First-principles data

With DFT (LDA), we obtain for the (0001) facet of rhombohedral SnGe (R3̄m, rhombohedral) (21.5 Å film, hydrogen-capped) a VBM depth below vacuum of 4.30 eV.
Calculations on the (112̄0) facet of rhombohedral Al₂PSb (R3m, rhombohedral) (8.2 Å film) with rSCAN yield a VBM depth below vacuum of 5.41 eV.
With DFT-r2SCAN, we obtain for a nanosheet of MoWS₄ a VBM depth below vacuum of 6.01 eV.
With LAK, we obtain for the (112̄0) facet of wurtzite indium mononitride (P6₃mc, hexagonal) (9.0 Å film) a VBM depth below vacuum of 5.58 eV.
Calculations on a nanosheet of Ge₆Te₅S with DFT-PBE yield a VBM depth below vacuum of 4.33 eV.
Calculations on the (110) surface of zinc-blende AlP (F-43m) (9.7 Å film) with DFT-PBEsol yield a VBM depth below vacuum of 5.73 eV.
Calculations on the (010) surface of MgCd3S2Se2 (Cm) (6.3 Å film) with HSE06@PBE yield a VBM depth below vacuum of 6.43 eV.
Calculations on a nanosheet of monoclinic Sn₂GeSe₆ (C2/m, monoclinic) (1 layer) with PBE+D3 yield a VBM depth below vacuum of 5.80 eV.
Calculations on the (112̄0) facet of rhombohedral NaYbS₂ (R3̄m, rhombohedral) (3.9 Å film) with DFT-PBEsol (remark: 4f levels left out) yield a VBM depth below vacuum of 5.76 eV.
Calculations on the (110) facet of zinc-blende SiGe (F4̄3m, cubic) (7.9 Å film, hydrogen-capped) with HSE06@PBE yield a VBM depth below vacuum of 4.93 eV.
With DFT (LDA), we obtain for a nanosheet of beta-zirconium nitride bromide (3 layers) a VBM depth below vacuum of 6.37 eV.
Calculations on the (110) facet of zinc-blende gallium monoarsenide (6.0 Å film) with PBE+D3(BJ) yield a VBM depth below vacuum of 4.93 eV. When it is measured, the ionisation energy is 5.4 eV (single crystal, (110) face, cleaved surface, photoelectric yield spectra).
With DFT-PBE, we obtain for the (112̄0) facet of trigonal B₂NP (P3m1, trigonal) (5.8 Å film) a VBM depth below vacuum of 5.28 eV.
With DFT (LDA), we obtain for a sheet of Bi4Sb2Te9 a VBM depth below vacuum of 5.35 eV.
With HSE06@PBE, we obtain for the (112̄0) facet of trigonal Sn₃Se₂Te (P3̄m1, trigonal) (8.7 Å film) a VBM depth below vacuum of 4.79 eV.
With r²SCAN+D3(BJ), we obtain for the (100) surface of Ga2Te5 (I4/m) (7.9 Å film) a VBM depth below vacuum of 5.60 eV.